In2BiSb (P-4m2)
functional: DFT (LDA)
remark: doubtful: it includes the strain energy of another functional's geometry
E$_{mix}$ (ref. InSb and InBi, both F$\bar{4}$3m): 4.754 meV atom⁻¹